DFT results

formula, symmetry, system, functional, remark, workfunction [eV]
MoIr2(001), No. 63, 10.9 Å thick film, GGA-PBEsol, -, 5.12
gadolinium diboride (GdB2), -, "(11-20)-oriented film, around 8 angstroms thick, outermost gadolinium swapped out for yttrium", HSE06, -, 3.01
V2MoRu3(110), No. 123, 8.2 Å thick film, GGA-PBEsol, -, 4.70
thorium disilicide (ThSi2), No. 191, "(10-11) slab, 10.7 Å thick film", r2SCAN+SOC, -, 3.80
LaGa3Al(100), No. 107, 4.5 Å thick film, HSE06, -, 4.35
Y2RhNiAl, Imm2, "(100) surface, 8.2 Å film", r²SCAN, -, 3.49
TiCoSi, P21/m, "(010) surface, 3.6 Å film", GGA-PBEsol, -, 3.93
CsMo3Te3, -, "(10-10)-oriented film, around 9 angstroms thick, outermost cesium swapped out for potassium", HSE06, "doubtful: the k-mesh, or the interpolation on it, may be too coarse", 3.32
Sc2Hf3N4, P-3m1, "(10-11) surface, 8.1 Å film", HSE12s, -, 3.39
Ta3Nb8, C2/m, "(001) surface, 12.4 Å film", rev-vdW-DF2, -, 4.15
Zr8Bi, I4/mmm, "(001) surface, 6.3 Å film", SOGGA, -, 3.59
Tl2CdGeS4(001), No. 121, 9.7 Å thick film, LDA, doubtful, 5.46
MoNi2(10-11), No. 191, 10.2 Å thick film, GGA-PBEsol, -, 4.88
HfV2Ga4, I4/mmm, "(101) surface, 4.0 Å film", vdW-DF3-opt1, -, 4.76
NbPtS2Se2, No. 6, "2D form, 2L", HSE06+D3(BJ), doubtful, 5.13
MgScNi(001), No. 63, 7.5 Å thick film, r²SCAN, -, 3.62